Computed values

BaF2(111) with a K(110) overlayer by r²SCAN+rVV10 with HSE06 band edges => electron barrier 1.36 eV
ZnO(10−10) with a Rh(111) overlayer by r²SCAN+rVV10 with HSE06 band edges => electron barrier 0.461 eV
1L-ZrNCl in contact with TaN(100) by r²SCAN+rVV10 with HSE06 band edges (remark: this method failed a lab check: a barrier's change between two contacts, against spectra) => electron barrier -0.181 eV, hole barrier 3.06 eV
BaAg2(112) (Imma)/Ag2SiO3(011) (P212121) by r²SCAN+rVV10 with HSE06 band edges (remark: this method failed a lab check: a barrier's change between two metals on one substrate) => electron barrier 0.0181 eV, hole barrier 2.00 eV
CuAl2(110) (I4/mcm)/BaAgSb(0001) (P63/mmc) by r²SCAN+rVV10 with HSE06 band edges (remark: this method failed a lab check: a barrier's change between two metals on one substrate) => electron barrier 0.611 eV, hole barrier -0.256 eV
HfN(100) (Fm-3m)/AlGaAs2(112) (P-4m2) [zincblende (110)] by r²SCAN+rVV10 with HSE06 band edges (remark: this method failed a lab check: a barrier's change between two metals on one substrate) => electron barrier 1.35 eV, hole barrier 0.400 eV
Bi2Ir2O7(100) (Fd-3m)/GeAsSe(001) (Pnna) by r²SCAN+rVV10 with HSE06 band edges (remark: this method failed a lab check: a barrier's change between two metals on one substrate) => electron barrier 0.998 eV, hole barrier 1.28 eV
ScPt(110) (Pm-3m)/RbCaF3(110) (Pm-3m), lattice match 4 by r²SCAN+rVV10 with HSE06 band edges (remark: this method failed a lab check: a barrier's change between two metals on one substrate) => electron barrier 1.90 eV, hole barrier 6.82 eV
1L-MoSSe (S side down) in contact with Tl(0001) by r²SCAN+rVV10 with HSE06 band edges (remark: this method failed a lab check: a barrier's change between two contacts, against spectra) => electron barrier 0.176 eV, hole barrier 1.77 eV
NiB(010) (Cmcm)/ZnGeAs2(100) (I-42d) by r²SCAN+rVV10 with HSE06 band edges (remark: this method failed a lab check: a barrier's change between two metals on one substrate) => electron barrier 0.686 eV, hole barrier 0.335 eV
Ag(110) (Fm-3m)/SnSe(100) (Pnma) by r²SCAN+rVV10 with HSE06 band edges (remark: this method failed a lab check: a barrier's change between two metals on one substrate) => electron barrier 0.220 eV, hole barrier 0.762 eV
Ccce AuSn4(110) on P63mc CuI(10-10) by r²SCAN+rVV10 with HSE06 band edges (remark: this method failed a lab check: a barrier's change between two metals on one substrate) => electron barrier 1.83 eV, hole barrier 0.766 eV